First-principles data

crystal	system	theory	remark	avg. Ge–O backbond length, pre-modification (only bonds left intact, raised surface Ge with 3 added F attached) [Å]	mean interatomic distance r(Ge–O) in the modified structure for intact back bonds of outward-displaced surface Ge coordinated by 3 added F [Å]
fluorinated rutile-type GeO<sub>2</sub>(110) bearing 5.6 terminal and 5.6 bridging F per nm², following O-to-F exchange of 5.6 O/nm² (2 F per O)	lateral cell area of 1.07 nm²	r²SCAN+rVV10	a rebuilt layer, which a real surface needn't reach; sensitive to the slab's thickness	1.837	1.773